{"compound": "LiSr2CuO4", "space_group": "P4/mmm", "system": "Mg substituting for Li, 1 in 4", "method": "GGA-PBEsol", "remark": "doubtful", "total magnetic moment per cell [μ_B]": 0.331, "maximum local spin moment [μ_B]": 0.085}
{"compound": "AgNCO", "space_group": "P21/m, no. 11", "system": "substitutional Pb on the Ag site, substituted fraction x = 1/8", "method": "r2SCAN+D3(BJ)", "total magnetic moment per cell [μ_B]": 1, "maximum local spin moment [μ_B]": 0.184}